First-principles data

At the r²SCAN+rVV10 level, a proton bound to oxygen at the 180-degree domain wall on (100) in polar orthorhombic (Pca21) Hf0.5Zr0.5O2 (with the tetragonal pattern kept and the polar layers in register, cations ordered in planes that alternate along c, charge +1, defect at (0.25, 0.25, 0.25) of the non-polar parent's cell, 4-fold O site, one defect per 51 Å² of wall, wall moving with oxygen staying in its cation tetrahedron) (remark: not checked against measurements; the proton changes its anion as the wall passes; the fixed cell favours places midway through a step; depends on the cell's width; a lower path may be missing; a well on the path isn't counted; uncorrected for its images' field, which can attract the wall; the defect changes its form as the wall passes) shows a barrier for the wall to step through the defect (easier direction) of 0.281 eV and a barrier for the wall to step through the defect (harder direction) of 0.340 eV.